Computed values

r²SCAN+rVV10 gives tetrakis(dimethylamido)hafnium adsorbed on a full inhibitor layer of butanoic acid (bound by nPrCOOH + OH* → C4H7O2* + H2O; 3.4 per nm²), less one molecule per cell, on amorphous SiO2 with 4.1 OH per nm² (1.45 nm² cell) (remark: one patch of a glass that a learned potential made; the slab has a lower form) a closest approach of the molecule's N to any surface H atom of 1.58 angstrom, a shortest Hf–O distance between the molecule and an inhibitor (Hf in the molecule, O in the inhibitor) of 2.43 angstrom, an elevation of the precursor's Hf above the highest non-hydrogen atom of the undisturbed layer of -1.6 angstrom and a net Bader charge on the adsorbed molecule of 0.12 e.